Simulation summary

r2SCAN meta-GGA gives an H atom (of a hydroxyl; nearest O at 0.987 and 1.84 Å; its O has In at 2.27 Å (which has 6 O), In at 2.27 Å (5 O), In at 2.40 Å (5 O)) at an O vacancy holding two H (charge +2; as one H on metal and a hydroxyl; the missing O was bonded to 3 In; nearest metals In at 1.9 Å, In at 2.1 Å, In at 2.3 Å, In at 3.1 Å and Ga at 3.3 Å) in amorphous In-Ga-Zn oxide (In:Ga:Zn = 2:1:1) (remark: such values missed their lab check, which had only other elements; a learned potential made the glass) a ²H C_Q of 0.226 MHz and an EFG tensor asymmetry of 0.07.
LAK on r2SCAN geometries predicts that an H atom (neighbours Ga at 1.53 Å (which has 3 O), Ga at 2.08 Å (5 O); nearest O at 2.26 and 2.42 Å) at interstitial H (charge -1; as H on metal; nearest metals Ga at 1.5 Å, Ga at 2.1 Å, In at 2.8 Å, Ga at 2.8 Å and In at 2.9 Å) in In-Ga-O in the amorphous phase (In:Ga at. ratio 1:2) (remark: such values missed their lab check, which had only other elements; a learned potential made the glass; usually not the lowest form at this charge) has a ²H C_Q of 0.093 MHz and an EFG tensor asymmetry of 0.14.
HSE06 on r2SCAN geometries predicts that an H atom (neighbours Ga at 1.56 Å (which has 3 O); nearest O at 2.65 and 2.67 Å) at an O vacancy holding two H (charge 0; as two H on metals; the missing O was bonded to 1 Ga and 2 Zn; nearest metals Ga at 1.8 Å, Zn at 2.0 Å, Zn at 2.8 Å, In at 2.9 Å and Ga at 3.7 Å) in amorphous InGaZnO4 with a low mass density of 4.75 g cm⁻³ (remark: such values missed their lab check, which had only other elements; a learned potential made the glass) has a ²H C_Q of 0.074 MHz and an EFG tensor asymmetry of 0.02.
LAK on r2SCAN geometries predicts that an H atom (neighbours In at 1.83 Å (which has 5 O), In at 1.96 Å (5 O); nearest O at 2.52 and 2.53 Å) at an O vacancy holding one H (charge -1; as H on metal; the missing O was bonded to 3 In; nearest metals In at 1.4 Å, In at 1.9 Å, In at 2.3 Å, In at 3.1 Å and In at 3.8 Å) in amorphous form of In2O3 (remark: such values missed their lab check, which had only other elements; a learned potential made the glass; metals trap two of the electrons, and in HSE06 such forms are almost never as stable as charge +1) has a ²H C_Q of 0.066 MHz and an EFG tensor asymmetry of 0.23.
LAK on r2SCAN geometries predicts that an H atom (neighbours Ga at 1.60 Å (which has 4 O), Ga at 2.09 Å (4 O); nearest O at 2.40 and 2.50 Å) at an O vacancy holding one H (charge +1; as H on metal; the missing O was bonded to 3 Ga; nearest metals Ga at 1.8 Å, Ga at 2.0 Å, Ga at 2.2 Å, Ga at 3.1 Å and Zn at 3.1 Å) in a-InGaZnO (In:Ga:Zn = 1:4:1) (remark: such values missed their lab check, which had only other elements; a learned potential made the glass) has a ²H C_Q of 0.082 MHz and an EFG tensor asymmetry of 0.11.
r2SCAN meta-GGA gives an H atom (neighbours Zn at 1.69 Å (which has 3 O), Zn at 1.79 Å (3 O); nearest O at 2.84 and 2.84 Å) at an O vacancy holding one H (charge +1; as H on metal; the missing O was bonded to 1 In and 3 Zn; nearest metals Zn at 1.9 Å, Zn at 2.0 Å, In at 2.3 Å, Zn at 2.4 Å and Zn at 3.1 Å) in In-Zn-O in the amorphous phase (In:Zn at. ratio 1:3) (remark: such values missed their lab check, which had only other elements; a learned potential made the glass; the sign means little, as η is near 1) a ²H C_Q of 0.036 MHz and an EFG tensor asymmetry of 0.94.
HSE06 on r2SCAN geometries gives an H atom (of a hydroxyl; nearest O at 0.973 and 2.50 Å; its O has In at 2.12 Å (which has 6 O), Zn at 2.13 Å (5 O), In at 2.31 Å (6 O)) at interstitial H (charge -1; as a hydroxyl; nearest metals In at 2.5 Å, Zn at 2.6 Å, In at 2.7 Å, In at 2.7 Å and In at 3.0 Å) in a-InGaZnO (In:Ga:Zn = 4:1:1) (remark: such values missed their lab check, which had only other elements; a learned potential made the glass; it may ionize in a larger cell; metals trap two of the electrons, and in HSE06 such forms are almost never as stable as charge +1) a ²H C_Q of 0.276 MHz and an EFG tensor asymmetry of 0.05.
r2SCAN meta-GGA gives an H atom (neighbours In at 1.78 Å (which has 5 O), In at 2.07 Å (4 O), In at 2.35 Å (6 O); nearest O at 2.50 and 2.58 Å; H at 2.21 Å) at an O vacancy holding two H (charge 0; as two H on metals; the missing O was bonded to 3 In; nearest metals In at 2.0 Å, In at 2.2 Å, In at 2.3 Å, Ga at 3.0 Å and Zn at 3.1 Å) in a-InGaZnO (In:Ga:Zn = 4:2:3) (remark: such values missed their lab check, which had only other elements; a learned potential made the glass) a ²H C_Q of 0.065 MHz and an EFG tensor asymmetry of 0.24.
LAK on r2SCAN geometries predicts that an H atom (neighbours Ga at 1.64 Å (which has 3 O), Ga at 1.94 Å (4 O); nearest O at 2.60 and 2.78 Å) at an O vacancy holding one H (charge +1; as H on metal; the missing O was bonded to 2 Ga and 1 Zn; nearest metals Ga at 1.9 Å, Ga at 2.0 Å, Ga at 3.2 Å, Ga at 3.3 Å and Zn at 3.5 Å) in amorphous Ga-Zn oxide (Ga:Zn = 5:1) (remark: such values missed their lab check, which had only other elements; a learned potential made the glass) has a ²H C_Q of 0.073 MHz and an EFG tensor asymmetry of 0.14.
r2SCAN meta-GGA gives an H atom (neighbours In at 1.77 Å (which has 4 O); nearest O at 2.58 and 2.85 Å) at interstitial H (charge -1; as H on metal; nearest metals In at 1.8 Å, Ga at 2.7 Å, In at 2.8 Å, Ga at 2.9 Å and Ga at 3.1 Å) in In-Ga-O in the amorphous phase (In:Ga at. ratio 1:1) (remark: such values missed their lab check, which had only other elements; a learned potential made the glass; usually not the lowest form at this charge) a ²H C_Q of 0.052 MHz and an EFG tensor asymmetry of 0.04.
LAK on r2SCAN geometries predicts that an H atom (of a hydroxyl; nearest O at 1.020 and 1.59 Å; its O has Ga at 1.87 Å (which has 3 O), Zn at 2.03 Å (4 O), Zn at 2.15 Å (4 O)) at an O vacancy holding two H (charge +2; as one H on metal and a hydroxyl; the missing O was bonded to 2 Ga and 1 Zn; nearest metals Ga at 1.8 Å, Ga at 1.9 Å, Zn at 2.3 Å, Zn at 2.7 Å and Zn at 3.6 Å) in Ga-Zn-O in the amorphous phase (Ga:Zn at. ratio 1:2) (remark: such values missed their lab check, which had only other elements; a learned potential made the glass) has a ²H C_Q of 0.149 MHz and an EFG tensor asymmetry of 0.10.
r2SCAN meta-GGA gives an H atom (neighbours In at 1.93 Å (which has 4 O), In at 2.05 Å (5 O); nearest O at 2.58 and 2.70 Å) at an O vacancy holding two H (charge 0; as two H on metals; the missing O was bonded to 2 In and 2 Zn; nearest metals In at 2.2 Å, In at 2.2 Å, Zn at 2.6 Å, Zn at 3.1 Å and In at 3.7 Å) in a-InGaZnO (In:Ga:Zn = 2:1:2) (remark: such values missed their lab check, which had only other elements; a learned potential made the glass) a ²H C_Q of -0.027 MHz and an EFG tensor asymmetry of 0.58.
LAK on r2SCAN geometries predicts that an H atom (neighbours Ga at 1.74 Å (which has 4 O), In at 1.91 Å (5 O); nearest O at 2.52 and 2.55 Å) at an O vacancy holding one H (charge +1; as H on metal; the missing O was bonded to 2 In and 1 Ga; nearest metals Ga at 1.6 Å, In at 2.2 Å, In at 2.6 Å, In at 3.2 Å and In at 3.6 Å) in a-InGaZnO (In:Ga:Zn = 3:1:1) (remark: such values missed their lab check, which had only other elements; a learned potential made the glass) has a ²H C_Q of 0.058 MHz and an EFG tensor asymmetry of 0.39.
r2SCAN meta-GGA predicts that an H atom (of a hydroxyl; nearest O at 0.986 and 2.01 Å; its O has Zn at 1.97 Å (which has 4 O), Zn at 2.05 Å (4 O), In at 2.31 Å (5 O)) at interstitial H (charge -1; as a hydroxyl; nearest metals Zn at 2.4 Å, Zn at 2.4 Å, Zn at 2.5 Å, Ga at 2.8 Å and In at 3.0 Å) in a-InGaZnO (In:Ga:Zn = 1:1:2) (remark: such values missed their lab check, which had only other elements; a learned potential made the glass; it may ionize in a larger cell; metals trap two of the electrons, and in HSE06 such forms are almost never as stable as charge +1) has a ²H C_Q of 0.238 MHz and an EFG tensor asymmetry of 0.03.
HSE06 on r2SCAN geometries predicts that an H atom (neighbours In at 1.73 Å (which has 4 O); nearest O at 2.56 and 2.73 Å) at interstitial H (charge -1; as H on metal; nearest metals In at 1.7 Å, Zn at 2.8 Å, In at 3.1 Å, Ga at 3.2 Å and Ga at 3.2 Å) in a-InGaZnO (In:Ga:Zn = 3:2:1) (remark: such values missed their lab check, which had only other elements; a learned potential made the glass; usually not the lowest form at this charge) has a ²H C_Q of 0.060 MHz and an EFG tensor asymmetry of 0.04.
r2SCAN meta-GGA predicts that an H atom (neighbours In at 1.79 Å (which has 4 O), In at 2.06 Å (5 O); nearest O at 2.49 and 2.63 Å) at interstitial H (charge -1; as H on metal; nearest metals In at 1.8 Å, In at 2.1 Å, Ga at 2.9 Å, In at 3.0 Å and Ga at 3.4 Å) in a-InGaZnO (In:Ga:Zn = 2:3:1) (remark: such values missed their lab check, which had only other elements; a learned potential made the glass; usually not the lowest form at this charge) has a ²H C_Q of 0.064 MHz and an EFG tensor asymmetry of 0.10.
r2SCAN meta-GGA predicts that an H atom (of a hydroxyl; nearest O at 0.974 and 2.18 Å; its O has In at 2.22 Å (which has 6 O), In at 2.24 Å (6 O), In at 2.65 Å (6 O)) at interstitial H (charge -1; as a hydroxyl; nearest metals Zn at 2.6 Å, In at 2.7 Å, In at 2.8 Å, Zn at 2.9 Å and In at 3.1 Å) in In-Zn-O in the amorphous phase (In:Zn at. ratio 2:1) (remark: such values missed their lab check, which had only other elements; a learned potential made the glass; it may ionize in a larger cell; metals trap two of the electrons, and in HSE06 such forms are almost never as stable as charge +1) has a ²H C_Q of 0.270 MHz and an EFG tensor asymmetry of 0.02.
LAK on r2SCAN geometries predicts that an H atom (neighbours Ga at 1.62 Å (which has 4 O), Ga at 1.89 Å (4 O); nearest O at 2.48 and 2.63 Å) at an O vacancy holding one H (charge -1; as H on metal; the missing O was bonded to 3 Ga; nearest metals Ga at 1.6 Å, In at 1.8 Å, Ga at 2.1 Å, Ga at 3.1 Å and Ga at 3.4 Å) in In-Ga-O in the amorphous phase (In:Ga at. ratio 1:5) (remark: such values missed their lab check, which had only other elements; a learned potential made the glass; metals trap two of the electrons, and in HSE06 such forms are almost never as stable as charge +1) has a ²H C_Q of 0.093 MHz and an EFG tensor asymmetry of 0.03.
r2SCAN meta-GGA gives an H atom (neighbours Ga at 1.64 Å (which has 3 O), Zn at 1.86 Å (3 O); nearest O at 2.75 and 2.87 Å) at an O vacancy holding one H (charge +1; as H on metal; the missing O was bonded to 1 In, 1 Ga and 1 Zn; nearest metals Ga at 1.8 Å, Zn at 2.0 Å, In at 2.5 Å, Zn at 3.3 Å and In at 3.8 Å) in amorphous In-Ga-Zn oxide (In:Ga:Zn = 5:1:6) (remark: such values missed their lab check, which had only other elements; a learned potential made the glass) a ²H C_Q of 0.062 MHz and an EFG tensor asymmetry of 0.40.
r2SCAN meta-GGA gives an H atom (of a hydroxyl; nearest O at 1.002 and 1.67 Å; its O has Ga at 1.92 Å (which has 4 O), Zn at 2.04 Å (4 O), In at 2.47 Å (6 O)) at interstitial H (charge +1; as a hydroxyl; nearest metals Zn at 2.2 Å, Ga at 2.4 Å, In at 2.5 Å, In at 2.8 Å and In at 2.9 Å) in a-InGaZnO (In:Ga:Zn = 5:1:3) (remark: such values missed their lab check, which had only other elements; a learned potential made the glass) a ²H C_Q of 0.183 MHz and an EFG tensor asymmetry of 0.09.
r2SCAN meta-GGA predicts that an H atom (neighbours Zn at 1.70 Å (which has 3 O), In at 2.15 Å (5 O), In at 2.24 Å (5 O); nearest O at 2.68 and 2.70 Å) at an O vacancy holding two H (charge +2; as one H on metal and a hydroxyl; the missing O was bonded to 3 In and 1 Zn; nearest metals Zn at 1.9 Å, In at 2.2 Å, In at 2.2 Å, In at 2.7 Å and Zn at 3.3 Å) in amorphous In-Zn oxide (In:Zn = 1:1) (remark: such values missed their lab check, which had only other elements; a learned potential made the glass; the structure isn't a minimum in HSE06) has a ²H C_Q of 0.037 MHz and an EFG tensor asymmetry of 0.52.
HSE06 on r2SCAN geometries gives an H atom (of a hydroxyl; nearest O at 0.986 and 1.70 Å; its O has Zn at 1.99 Å (which has 4 O), In at 2.15 Å (6 O)) at interstitial H (charge +1; as a hydroxyl; nearest metals Zn at 2.3 Å, Zn at 2.5 Å, In at 2.7 Å, Ga at 2.9 Å and Ga at 3.0 Å) in a-InGaZnO (In:Ga:Zn = 2:2:1) (remark: such values missed their lab check, which had only other elements; a learned potential made the glass; includes a lasting rearrangement of the glass) a ²H C_Q of 0.227 MHz and an EFG tensor asymmetry of 0.01.
LAK on r2SCAN geometries predicts that an H atom (neighbours In at 1.83 Å (which has 4 O), In at 1.97 Å (4 O); nearest O at 2.40 and 2.46 Å) at interstitial H (charge -1; as H on metal; nearest metals In at 1.8 Å, In at 2.0 Å, Ga at 2.4 Å, In at 2.9 Å and In at 3.5 Å) in amorphous In-Ga oxide (In:Ga = 3:1) (remark: such values missed their lab check, which had only other elements; a learned potential made the glass; usually not the lowest form at this charge; includes a lasting rearrangement of the glass; the sign means little, as η is near 1) has a ²H C_Q of 0.041 MHz and an EFG tensor asymmetry of 0.92.
HSE06 on r2SCAN geometries gives an H atom (neighbours Ga at 1.74 Å (which has 3 O), In at 1.90 Å (5 O); nearest O at 2.46 and 2.52 Å) at an O vacancy holding one H (charge +1; as H on metal; the missing O was bonded to 1 In and 2 Ga; nearest metals Ga at 1.9 Å, In at 2.0 Å, Ga at 2.9 Å, In at 3.1 Å and Zn at 3.3 Å) in amorphous In-Ga-Zn oxide (In:Ga:Zn = 1:2:1) (remark: such values missed their lab check, which had only other elements; a learned potential made the glass; includes a lasting rearrangement of the glass) a ²H C_Q of 0.078 MHz and an EFG tensor asymmetry of 0.04.